Simulation summary

## Sn2Ge2SeTe3 [Cm]
HSE06@PBE results
calculated lowest direct band-gap energy E_dir: 0.698 eV